r²SCAN with semicore states predicts that an In atom (bonded to 5 O at 2.04 to 2.57 Å) in a-InGaO (In:Ga = 3:1) (quenched, defect-free, sample ID 4) (remark: such values missed their lab check, which had only other elements; a learned potential made the glass; the sign means little, as η is near 1) has a ¹¹⁵In quadrupolar coupling constant C_Q of 383 MHz.